| formula | system | theory | remark | transition level above valence band of monolayer WS2 (+1/0) [eV] |
|---|---|---|---|---|
| V_S + N near the interface of amorphous HfO2 on single-layer WS2 | 1.5 Å from interface 1 in monolayer WS2 | HISS | one site in one model; one charge is only metastable; the same calculation in HSE06 missed its lab check | -0.04 |